DFT results

| compound | symmetry | system | functional | remark | result |
|---|---|---|---|---|---|
| MgO | #225 | Pd(Mg), total magnetization (μB): 1 for q = +1, 2 for q = 0 | HISS | such values missed their lab check | Franck–Condon shift d_FC in charge state +1, from the geometry of charge state 0 1.54 eV; Huang-Rhys parameter for charge state +1, from the relaxed geometry of charge state 0 21; effective phonon energy ħΩ in charge state +1, along the +1/0 configuration coordinate 69 meV; Franck–Condon shift d_FC in charge state 0, from the geometry of charge state +1 1.72 eV; Huang-Rhys parameter for charge state 0, from the relaxed geometry of charge state +1 23; effective phonon energy ħΩ in charge state 0, along the +1/0 configuration coordinate 69 meV |
| InGaZnO4 | #10 | (Hf(In)–F(i)) defect complex, ordered-cation cell, In site, coordination number 6 (O), d_avg = 2.19 Å, M = 1 μB (q = +1), M = 0 μB (q = 0), metastable at q = +1 | HSE06 | from an extrapolated curve; such values missed their lab check | Franck–Condon shift d_FC in charge state +1, from the geometry of charge state 0 0.84 eV; Huang-Rhys parameter for charge state +1, from the relaxed geometry of charge state 0 39 |
| 4H-SiC | P63mc | Mg on Si's site next to a vacancy of Si, on the quasi-cubic site of Si and the quasi-cubic site of Si, net spin 0 μB at charge 0 and 1 μB at charge -1, in a metastable form at charge -1 | r2SCAN | the same atoms are lower as another defect; the spin is unsure; may be a broken-symmetry spin state; such values missed their lab check | Franck–Condon shift d_FC in charge state 0, from the geometry of charge state -1 0.35 eV; Huang-Rhys parameter for charge state 0, from the relaxed geometry of charge state -1 5.3; effective phonon energy ħΩ in charge state 0, along the 0/-1 configuration coordinate 57 meV; Franck–Condon shift d_FC in charge state -1, from the geometry of charge state 0 0.31 eV; Huang-Rhys parameter for charge state -1, from the relaxed geometry of charge state 0 4.8; effective phonon energy ħΩ in charge state -1, along the 0/-1 configuration coordinate 54 meV |
| ferroelectric orthorhombic HfO2 | - | C(O), O site, CN = 4 (Hf), d_avg = 2.18 Å, M = 0 μB (q = +6), 1 μB (q = +5), metastable at q = +6 | HISS | it has rearranged away from the named sites; one charge is never the lowest (negative U); an unsure charge correction; a lower structure may be missing; such values missed their lab check | Franck–Condon shift d_FC in charge state +6, from the geometry of charge state +5 2.39 eV; Huang-Rhys parameter for charge state +6, from the relaxed geometry of charge state +5 54; effective phonon energy ħΩ in charge state +6, along the +6/+5 configuration coordinate 41 meV; Franck–Condon shift d_FC in charge state +5, from the geometry of charge state +6 2.20 eV; Huang-Rhys parameter for charge state +5, from the relaxed geometry of charge state +6 42; effective phonon energy ħΩ in charge state +5, along the +6/+5 configuration coordinate 49 meV |
| 2H-AlN | - | Ti(Al), total magnetization (μB): 1 for q = 0, 2 for q = -1 | HSE06 | such values missed their lab check | Franck–Condon shift d_FC in charge state 0, from the geometry of charge state -1 0.81 eV; Huang-Rhys parameter for charge state 0, from the relaxed geometry of charge state -1 11; effective phonon energy ħΩ in charge state 0, along the 0/-1 configuration coordinate 64 meV; Franck–Condon shift d_FC in charge state -1, from the geometry of charge state 0 0.75 eV; Huang-Rhys parameter for charge state -1, from the relaxed geometry of charge state 0 11; effective phonon energy ħΩ in charge state -1, along the 0/-1 configuration coordinate 58 meV |
| alpha-quartz SiO2 | - | (C(O)–V(O)) defect complex, total magnetization (μB): 2 for q = 0, 1 for q = -1 | HSE06 | the spin is unsure; such values missed their lab check | Franck–Condon shift d_FC in charge state 0, from the geometry of charge state -1 1.17 eV; Huang-Rhys parameter for charge state 0, from the relaxed geometry of charge state -1 18; effective phonon energy ħΩ in charge state 0, along the 0/-1 configuration coordinate 54 meV; Franck–Condon shift d_FC in charge state -1, from the geometry of charge state 0 1.19 eV; Huang-Rhys parameter for charge state -1, from the relaxed geometry of charge state 0 18; effective phonon energy ħΩ in charge state -1, along the 0/-1 configuration coordinate 58 meV |
| wurtzite GaN | #186 | (B(Ga)–Fe(Ga)) defect complex, total magnetization (μB): 5 for q = 0, 4 for q = -1 | HISS | such values missed their lab check | Franck–Condon shift d_FC in charge state 0, from the geometry of charge state -1 0.63 eV; Huang-Rhys parameter for charge state 0, from the relaxed geometry of charge state -1 9.1; effective phonon energy ħΩ in charge state 0, along the 0/-1 configuration coordinate 65 meV; Franck–Condon shift d_FC in charge state -1, from the geometry of charge state 0 0.62 eV; Huang-Rhys parameter for charge state -1, from the relaxed geometry of charge state 0 9.4; effective phonon energy ħΩ in charge state -1, along the 0/-1 configuration coordinate 61 meV |
| HfZrO4 | #7 | (V(O)–H(i)) defect complex, at an O site coordinated by 2 Hf and 2 Zr (mean distance 2.19 Å), magnetic moment 0 μB in charge state -1 and 1 μB in charge state -2, metastable configuration in charge state -2 | DD-r2SCAN | such values missed their lab check | Franck–Condon shift d_FC in charge state -1, from the geometry of charge state -2 0.89 eV; Huang-Rhys parameter for charge state -1, from the relaxed geometry of charge state -2 24; effective phonon energy ħΩ in charge state -1, along the -1/-2 configuration coordinate 29 meV; effective phonon energy ħΩ in charge state -2, along the -1/-2 configuration coordinate 27 meV |
| α-Al2O3 | - | (Mg(Al)–H(i)) defect complex, M_tot = 0 μ_B at q = 0, M_tot = 1 μ_B at q = -1, metastable state at q = 0 | DD-r2SCAN | one charge is never the lowest (negative U); from an extrapolated curve; such values missed their lab check | Franck–Condon shift d_FC in charge state -1, from the geometry of charge state 0 4.67 eV |
| beta-Ga2O3 | #12 | (F(O)–V(Ga)) defect complex, mean bond lengths 1.84 Å to the 4 O neighbours of the Ga site and 1.91 Å to the 3 Ga neighbours of the O site, net magnetization 1 μB at charge -1 and 0 μB at charge -2, metastable configuration of charge -1 | DD-r2SCAN | such values missed their lab check | Franck–Condon shift d_FC in charge state -1, from the geometry of charge state -2 1.35 eV; Huang-Rhys parameter for charge state -1, from the relaxed geometry of charge state -2 32; effective phonon energy ħΩ in charge state -1, along the -1/-2 configuration coordinate 37 meV; Franck–Condon shift d_FC in charge state -2, from the geometry of charge state -1 1.46 eV; Huang-Rhys parameter for charge state -2, from the relaxed geometry of charge state -1 32; effective phonon energy ħΩ in charge state -2, along the -1/-2 configuration coordinate 41 meV |
| cubic Y2O3 | Ia-3 | vacancy of Y, on the Y site with 6 O neighbours at a mean 2.28 Å, net spin 3 μB at charge +2 and 2 μB at charge +1 | HSE06 | the spin is unsure; such values missed their lab check | Franck–Condon shift d_FC in charge state +2, from the geometry of charge state +1 1.06 eV; Huang-Rhys parameter for charge state +2, from the relaxed geometry of charge state +1 27; effective phonon energy ħΩ in charge state +2, along the +2/+1 configuration coordinate 33 meV; Franck–Condon shift d_FC in charge state +1, from the geometry of charge state +2 1.21 eV; Huang-Rhys parameter for charge state +1, from the relaxed geometry of charge state +2 29; effective phonon energy ħΩ in charge state +1, along the +2/+1 configuration coordinate 36 meV |
| BN | F-43m | substitutional Cu on the B site, μ_tot(q = +1) = 3 μB, μ_tot(q = 0) = 2 μB | r2SCAN | such values missed their lab check | Franck–Condon shift d_FC in charge state +1, from the geometry of charge state 0 0.35 eV; Huang-Rhys parameter for charge state +1, from the relaxed geometry of charge state 0 4.7; effective phonon energy ħΩ in charge state +1, along the +1/0 configuration coordinate 53 meV; Franck–Condon shift d_FC in charge state 0, from the geometry of charge state +1 0.36 eV; Huang-Rhys parameter for charge state 0, from the relaxed geometry of charge state +1 4.7; effective phonon energy ħΩ in charge state 0, along the +1/0 configuration coordinate 55 meV |